Compound, Space group, System, Method, Result
pyrite-type PbO₂, -, "(110) face, 5.7 Å film", DFT-PBEsol, nearest-neighbor distance averaged over all atoms 2.128 angstrom; film thickness t from the outermost nuclear positions 4.407 angstrom; separation of the closest pair of atoms 2.103 angstrom
AlGa₃Sc₂N₆, No. 65, "(010) face, 6.4 Å film", sX-LDA, theoretical minimum vertical band gap 0.806 eV
Sn₂InPdBa, -, "(100) thin film, about 10 Å thick (on the ordered crystal's own axes), with Cd for the outermost In", DFT-HSE06, workfunction 3.60 eV
Au₄Rh, No. 87, -, DFT-PBEsol, volume per atom 16.3 A^3/atom